Computed values

MnMgSTe in P4/mmm, no. 123 by DFT-PBEsol (remark: not the ground state) => formation energy per atom -0.6 eV per atom
CdCsSbP2 in C2/m, no. 12 by DFT-r2SCAN => formation energy per atom -0.3 eV per atom
Ca2HfTiO6 in I4/m by DFT-PBEsol => formation energy per atom -3.4 eV per atom
SnS in P4/nmm, started as Cmce by PET-OMat-S (machine-learned potential) (remark: doubtful: it includes the strain energy of another functional's geometry) => formation energy per atom -0.3 eV per atom [observed: SnS (Pnma): formation enthalpy = -101.8 kJ/mol, or -0.5275 eV/atom (298 K)]